Computed values

| Compound | Space group | Theory | Mean electron mass [m_e] | expt. |
|---|---|---|---|---|
| CsBiMnSe3 | Cmcm | r²SCAN+rVV10 | 0.27 | - |
| C6H8N2O2 | P21/c | r²SCAN+rVV10 | 3.60 | - |
| GaTiVO₆ | P4₂nm | DFT-r2SCAN | 2.70 | - |
| Li₃TlMg₄F₁₂ | Im3̄ | DFT-r2SCAN | 1.40 | - |
| Pr5Si3N9 | Cmce | DFT-r2SCAN | 1.50 | - |
| KAgSeO4 | P31c | DFT-r2SCAN | 0.49 | - |
| Ba2ZnO3 | C2/c | DFT-r2SCAN | 0.39 | - |
| AgBrF₅ | P1̄ | r²SCAN+rVV10 | 1.50 | - |
| Sc₃US₆ | P2₁/m | DFT-r2SCAN | 2.40 | - |
| NaEuAs₂O₇ | C2 | DFT-r2SCAN | 14.00 | - |
| Ag3CuI4 | I-42m | r²SCAN+rVV10 | 0.20 | - |
| SrZnS2 | Pnma | DFT-r2SCAN | 0.55 | - |
| CoReF₆ | R3̄ | r²SCAN+U | 10.00 | - |
| TiO(SeO₄) | C2/c | DFT-r2SCAN | 4.80 | - |
| CsYBe₂Cl₈ | R3̄ | r²SCAN+rVV10 | 3.80 | - |
| Ni₂CoCl₆ | C2/m | r²SCAN+U+rVV10 | 33.00 | - |
| C₆H₅O₃N | P2₁/m | r²SCAN+rVV10 | 2.30 | - |
| LaCuSe₂ | P2/m | r²SCAN+rVV10 | 0.54 | - |
| CaAg₂GeF₈ | P2/m | DFT-r2SCAN | 0.58 | - |
| Nb₃O₇F | Cmmm | DFT-r2SCAN | 0.56 | - |
| rhombohedral LaFeO₃ | - | r²SCAN+U | 17.00 | - |
| Li4PmTb3Te8 | R-3m | r²SCAN+rVV10 | 0.41 | - |
| LiTl2PdF6 | I4/mmm | DFT-r2SCAN | 2.30 | - |
| Ti2NiPtGe2 | Pm | DFT-r2SCAN | 1.50 | - |
| Si | C2/m | DFT-r2SCAN | 0.31 | Si (phase not stated): electron mass = 0.19 m_e (light electrons (smaller of two masses)) |
| Rb₂CeUN₄ | P2/m | DFT-r2SCAN | 4.30 | - |
| BiPS₄ | P2₁/c | r²SCAN+rVV10 | 0.81 | - |
| antifluorite Li₂Po | - | r²SCAN+rVV10 | 0.34 | - |
| Rb2Sr(SeO4)2 | R-3m | DFT-r2SCAN | 0.54 | - |
| FeU₂S₅ | C2/c | DFT-r2SCAN | 17.00 | - |
| KCrW₂O₈ | P3̄m1 | r²SCAN+U | 3.20 | - |
| C13H10CrO5S | P-1 | r²SCAN+rVV10 | 11.00 | - |